First-principles data

Within optB88-vdW, SnGeSc4Te8 in C222 is found to have a ΔH_mix relative to GeSc2Te4 (I-4m2) and SnSc2Te4 (I-4m2) of -1.678 meV/atom.